Computed values

formula  space group  case  functional  remark  transverse orbital magnetoresistance Δρ/ρ at Bλ = 100 T nm (averaged over three axes) [%]  transverse orbital magnetoresistance Δρ/ρ at Bλ = 1000 T nm (averaged over three axes) [%]  orbital Δρ∥/ρ0 averaged over three axes at Bℓ = 100 T·nm [%]  orbital Δρ∥/ρ0 averaged over three axes at Bℓ = 1000 T·nm [%]
orthorhombic CuSe  -  r2SCAN-relaxed structure, a < b < c  LAK + Boltzmann transport with a constant mean free path  not checked against measurements  0.89  31  0.56  6.8
La2Ni5C3  P4/mbm  geometry optimized at the r²SCAN level  r2SCAN + Boltzmann transport with a constant mean free path  not checked against measurements  4.2  110  1.6  18
BaPtP  P213  geometry optimized at the r²SCAN level  r2SCAN+SOC + Boltzmann transport with a constant mean free path  not checked against measurements  2.1  110  0.41  6.3
LiRuSn4  I4/mcm  geometry optimized at the r²SCAN level  PBEsol + Boltzmann transport with a constant mean free path  not checked against measurements  2.5  62  1.0  22
LaZnSn  P63/mmc  geometry optimized at the r²SCAN level  r2SCAN+SOC + Boltzmann transport with a constant mean free path  not checked against measurements  2.9  88  0.19  5.3
LaNi4Si  Cmmm  r2SCAN-relaxed structure, c < a < b  HSE06 + Boltzmann transport with a constant mean free path  not checked against measurements  1.8  42  1.0  22
LuOsB2  Pnma  r²SCAN geometry, b < a < c setting  HSE06 + Boltzmann transport with a constant mean free path  not checked against measurements  1.7  57  0.89  17
Pb  Fm-3m  geometry optimized at the r²SCAN level  r2SCAN + Boltzmann transport with a constant mean free path  not checked against measurements  0.28  16  0.17  11
LaIr2As2  P4/nmm  geometry optimized at the r²SCAN level  HSE06 + Boltzmann transport with a constant mean free path  not checked against measurements  1.9  40  0.49  12
Lu2Mo2C3  C2/m  r2SCAN structure, axes b < c < a  r2SCAN+SOC + Boltzmann transport with a constant mean free path  not checked against measurements  1.9  66  0.83  26
YMgCu4  F-43m  r2SCAN structure  HSE06 + Boltzmann transport with a constant mean free path  not checked against measurements  0.96  32  0.47  12
Zr2Au  I4/mmm  geometry optimized at the r²SCAN level  r2SCAN+SOC + Boltzmann transport with a constant mean free path  not checked against measurements; the lattice has imaginary phonons at 295 K in one or more functionals  0.93  30  0.61  15
LaOs4B4  P42/n  r2SCAN structure  LAK + Boltzmann transport with a constant mean free path  not checked against measurements  2.6  57  1.3  24
NbPtSi  Pnma  r2SCAN structure, axes b < a < c  r2SCAN + Boltzmann transport with a constant mean free path  not checked against measurements  2.7  75  1.8  34
NbPtGe  Pnma  r²SCAN geometry, b < a < c setting  PBEsol + Boltzmann transport with a constant mean free path  not checked against measurements  2.9  77  1.8  37
fcc ScH2  -  geometry optimized at the r²SCAN level  PBEsol + Boltzmann transport with a constant mean free path  not checked against measurements  0.069  4.6  0.057  4.8
Lu6Ni2Sn  Immm  r2SCAN-relaxed structure, a < b < c  r2SCAN + Boltzmann transport with a constant mean free path  not checked against measurements  3.9  93  1.5  24
Y4Rh9Si5  R-3m  geometry optimized at the r²SCAN level  PBEsol + Boltzmann transport with a constant mean free path  not checked against measurements  4.2  78  1.8  33
Y4Co3Ga16  P4/mmm  geometry optimized at the r²SCAN level  HSE06 + Boltzmann transport with a constant mean free path  not checked against measurements  2.3  74  1.8  34
α-ZrSi  Pnma  r²SCAN geometry, b < c < a setting  r2SCAN + Boltzmann transport with a constant mean free path  not checked against measurements  4.1  120  1.8  35
WAs2  C2/m  r2SCAN structure, axes b < c < a  HSE06 + Boltzmann transport with a constant mean free path  not checked against measurements  1.4  48  0.82  22
W  Im-3m  r2SCAN structure  LAK + Boltzmann transport with a constant mean free path  not checked against measurements  0.99  31  0.043  0.62
LiRh2Ge  Fm-3m  geometry optimized at the r²SCAN level  HSE06 + Boltzmann transport with a constant mean free path  not checked against measurements  0.29  14  0.084  2.3
L12 LaSn3  -  geometry optimized at the r²SCAN level  PBEsol + Boltzmann transport with a constant mean free path  not checked against measurements  2.7  53  1.7  25